Calculated properties

Crystal & Space group & System & experiment & Functional & Remark & Result \\
\hline
In$_3$GaN$_4$ & P3m1, #156 & biaxially strained by +2.4% in the (10-10) plane & - & GFN1-xTB (tight binding) & - & E(ε) − E(0) 8.118 meV atom⁻¹; ⟨σ$_∥$⟩ (tension positive) 3.257 GPa \\
FeOF & Pmn2$_1$, #31 & biaxially strained by -2.4% in the (001) plane & unstrained FeOF (tetragonal, P42/mnm): ordered moment 4.8 μB (for Fe, neutron diffraction) & PBEsol+U & - & largest local magnetic moment (spin contribution) 4.214 Bohr magnetons \\
ScY$_2$InO$_6$ & R3, #146 & - & - & r²SCAN0 & - & calculated bandgap 6.4 eV \\
Mn & I4/mmm, #139 & - & Mn (γ): ordered moment 2.3 μB (for Mn, antiferromagnetic state) & PBEsol & - & density of states within about 0.4 eV of the Fermi energy 1.305 states/eV per atom; largest local magnetic moment (spin contribution) 1.199 Bohr magnetons \\
YSc$_2$InN$_4$ & I4/mmm, #139 & ε_[100] = +1.5%, uniaxial & - & PBEsol & - & E(ε) − E(0) 2.257 meV atom⁻¹; uniaxial tensile stress (negative in compression) 3.959 GPa \\
Zn$_3$Al$_2$Ge$_3$N$_8$ & Cmm2, #35 & P = 5 GPa & - & PBEsol & - & unit-cell parameter a 6.325 angstrom; length of lattice vector b 6.331 angstrom; unit-cell parameter c 8.783 angstrom; theoretical density 5.478 g/cm3; mean nearest-neighbour distance 1.843 angstrom; minimum first-shell coordination distance d$_{min}$ of N 1.779 angstrom \\
HfTi3Si4 & Pmn21 & -1.5% biaxial strain in the (001) plane, other dimensions held & - & LDA & doubtful: the average over energy may be far from the value at the Fermi level itself, and can even change the other way & density of states within about 0.4 eV of the Fermi energy 0.346 states/eV per atom \\
Cs$_2$FeO$_2$ & Ibam, #72 & - & - & PBE+U & - & net magnetization 0.0 μB per atom \\